Simulation summary

## clean (010) surface of β-Ga2O3, surface Ga atom (bonded to 3 O, and to N of the adsorbate; 0.2 Å below the adsorbate-free surface's top heavy atom; one of 2 alike) beside the adsorbed product of the step Hf(NMe2)4 → Hf(NMe2)3* + NMe2*, coverage = 0.73/nm2
PBEsol ΔSCF on r2SCAN+rVV10 geometries results
remark: its lab check passed, but had no case like this; the surface is metastable, as it has a lower form; the product may have lower forms
gallium 2p3/2 core-electron binding energy shift (ΔCEBE) from the same level in the substrate: 0.08 eV

## amorphous Ga-Zn oxide (Ga:Zn = 1:1), 11 non-hydroxyl O atoms (those within 4 Å of the defect) at interstitial H (charge -1; as a hydroxyl; nearest metals Ga at 2.5 Å, Zn at 2.6 Å, Zn at 2.7 Å, Ga at 2.7 Å and Ga at 3.6 Å)
DFT-r2SCAN results
remark: not checked against measurements; a learned potential made the glass; metals trap two of the electrons; includes a lasting rearrangement of the glass; without the cell's charged background, about 0.2 eV higher per unit of positive charge
average initial-state O 1s BE shift vs. the same atoms in the defect-free cell: 0.12 eV

## amorphous InGaZnO4 surface carrying 6.9 × 10¹⁴ OH/cm², loss peak (mostly the antisymmetric C-H stretch of CH3 bonded to N; the lower in wavenumber of 2 such) in the infrared difference spectrum (after less before, reacting groups only, field normal to the surface, 20 cm-1 line width) of the step O-H* + O-SiMe2(NMe2)* → (O)2SiMe2* + HNMe2 (earlier: SiMe2(NMe2)2 binds at O-H and loses NMe2 as HNMe2), 1.2 nm² surface cell
r2SCAN+rVV10 results
remark: such values missed their lab check in r2SCAN+rVV10; one small patch, and a learned potential made the glass; the product may have lower forms
harmonic vibrational frequency: 3025 cm⁻¹

## zinc-blende SiGe (F-43m), Fe on Si's site, an ordered alloy, charge 0, spin 2, about C3v symmetry, nucleus: Fe with 4 Ge at 2.42 to 2.47 Å, part of the defect and with the most spin
r2SCAN on HSE06 geometries results
remark: a mean over unlike nuclei or directions
local spin population from Voronoi analysis: 3.534 electrons

## alpha-quartz SiO2, Zr_Si–V_O pair, M_tot = 0 μ_B at q = +2, M_tot = 1 μ_B at q = +1, metastable state at q = +1
DD-r2SCAN results
remark: it has rearranged away from the named sites; one charge is never the lowest (negative U); an unsure charge correction; such values missed their lab check
reorganisation energy λ for q = +2, starting at the q = +1 equilibrium geometry: 1.38 eV
reorganisation energy λ for q = +1, starting at the q = +2 equilibrium geometry: 2.05 eV

## added Au atom in a-Si3N4, charge -1, Fermi level at the gap centre, ⟨lowest-energy site⟩ averaged over the simulation cells
HSE06 on r2SCAN geometries results
remark: not checked against measurements; a learned potential made the glass; the guest binds to a flaw of the glass in some cells
formation energy with μ_Au set to the energy of an isolated Au atom: -0.58 eV

## diamond cubic Si (Fd-3m), Au_Si–Te_Si pair, charge 0, spin 1/2, about Cs symmetry, nucleus: Si with 4 Si at 2.32 to 2.36 Å, 3.84 Å from the atom with the most spin, mean of 2 alike
PBEsol on HSE06 geometries results
local spin population from Voronoi analysis: 0.019 electrons

## amorphous In-Zn-O with In:Zn = 1:3, Zn atom (bonded to 4 O; 3.42 Å from the defect) at interstitial H (charge -1; as a hydroxyl; nearest metals Zn at 2.4 Å, Zn at 2.7 Å, Zn at 2.7 Å, In at 2.8 Å and In at 2.9 Å)
LAK on r2SCAN geometries results
remark: such values missed their lab check; a learned potential made the glass; it may ionize in a larger cell; metals trap two of the electrons, and in HSE06 such forms are almost never as stable as charge +1; includes a lasting rearrangement of the glass
zinc-67 quadrupolar coupling C_Q: -19.2 MHz

## amorphous In-Ga oxide (In:Ga = 1:2), O atom (bonded to 1 In and 2 Ga; 3.28 Å from the defect) at an O vacancy holding one H (charge -1; as H on metal; the missing O was bonded to 3 Ga; nearest metals Ga at 1.6 Å, Ga at 2.1 Å, Ga at 2.9 Å, In at 3.1 Å and In at 3.4 Å)
DFT-r2SCAN results
remark: such values missed their lab check; a learned potential made the glass; metals trap two of the electrons, and in HSE06 such forms are almost never as stable as charge +1; includes a lasting rearrangement of the glass
electric quadrupole coupling constant C_Q of the O-17 nucleus: 4.11 MHz
asymmetry η_Q of the quadrupole coupling tensor: 0.31

## W (Im-3m), randomly distributed Re_W substitutional defects, N_defects/N_sites = 25.0/100, static ions, directional average
LDA + Kubo-Greenwood on PBEsol geometries results
remark: spin-orbit coupling, which is left out, would probably raise it
residual (zero-temperature) resistivity: 11.5 μΩ·cm
specific residual resistivity of the defects ρ_0/c: 0.46 μΩ cm per % of sites

## bixbyite In2O3 (Ia-3), Ga_In–V_O pair, ground-state structure at each charge state q
DFT-r2SCAN results
remark: not checked against measurements
ΔV_rel (q = +2, E_F = E_V): -4.7 Å3
relaxation volume ΔV_rel of the +2 charge state, Fermi energy at the conduction band edge: 6.1 Å3
(dE_f/dε_∥)_min over orientations, (001) biaxial strain, tension positive, q = +2, E_F = E_VBM: 47 meV/%
biaxial strain coefficient of the defect formation energy ((001) plane, tensile positive), highest value over all orientations, charge state +2, Fermi energy at the valence-band edge: 52 meV/%
rate of change of the formation energy with uniaxial-stress tensile strain along [110], q = +2, Fermi energy at the valence band edge, lowest value over orientations: -5 meV/%
maximum strain derivative of the defect formation energy over orientations, uniaxial tension along [110], charge state +2, Fermi level at the VBM: 40 meV/%

## an extra Zn atom in amorphous Na2Si2O5, charge 0, mean over cells' lowest sites
DFT-r2SCAN results
remark: not checked against measurements; a learned potential made the glass
formation energy in the Zn-rich limit (bulk Zn reference): 1.44 eV
formation energy with μ_Zn set to the energy of an isolated Zn atom: -0.04 eV